- a-SiO<sub>2</sub> with an OH site density of 4.1 sites/nm², reaction WF6 → WF5* + F* (opening one of the surface's Si-O bonds), 10 Pa gas pressure, 1.45 nm² cell: transition-state theory on r²SCAN+rVV10 (remark: this method missed its lab check on sticking probabilities; one patch of a glass that a learned potential made; the product can fall back, so it assumes a further step that takes 1 s; the slab has a lower form; with estimated vibrations) log10 of the net rate per site in s⁻¹, ignoring competing reactions (150 °C) -4.5, log10 of the net rate per site in s⁻¹, ignoring competing reactions (250 °C) -4.1, log10 of the net rate per site in s⁻¹, ignoring competing reactions (350 °C) -5.4, log10 of the net rate per site in s⁻¹, ignoring competing reactions (450 °C) -6.6